r²SCAN+rVV10 predicts that SnGeTe3 in P-31m, no. 162 has an area-normalized exfoliation energy of 20.1 meV Å⁻², an exfoliation energy per atom of 89 meV atom⁻¹, an interlayer binding energy for an energetically more favourable stacking of 20.6 meV Å⁻², a N(E_F) of the monolayer of 0.39 per eV per atom and a Φ_monolayer of 4.96 eV.